DFT results

We ran r²SCAN on CeIrBe (space group P4/nmm, tetragonal) and found that its density is 10.42 g/cm³, its energy above competing phases is 63 meV/atom, its cohesive energy is 5.55 eV/atom and its states at Fermi level is 1.20 per eV per atom.
When Cu2TiTe2 (space group P-3m1, trigonal) is calculated with GGA-PBE, the density is 6.75 g/cm³, the energy above competing phases is 349 meV/atom, the cohesive energy is 3.50 eV/atom and the states at Fermi level is 0.80 per eV per atom.
We ran r²SCAN on Rb3BiF6 (space group R3, rhombohedral) and found that its density is 4.38 g/cm³, its energy above competing phases is 12 meV/atom and its cohesive energy is 3.80 eV/atom.
When KBaY(BO3)2 (space group R3m, rhombohedral) is calculated with r²SCAN, the density is 4.21 g/cm³ and the cohesive energy is 6.36 eV/atom.
We ran r2SCAN+U+rVV10 on Ca2Pt3O8 (space group C2/m, monoclinic) and found that its density is 7.83 g/cm³.
We ran r²SCAN on barium zinc tungstate (space group Fm-3m, cubic) and found that its density is 7.67 g/cm³ and its energy above competing phases is -18 meV/atom.
When HfAuAl (space group P4_122, tetragonal) is calculated with r²SCAN, the density is 12.68 g/cm³, the cohesive energy is 5.02 eV/atom and the states at Fermi level is 0.50 per eV per atom.
We ran r2SCAN+U on usovite-type Ba2CaCuFe2F14 and found that its density is 4.58 g/cm³ and its energy above competing phases is -4 meV/atom.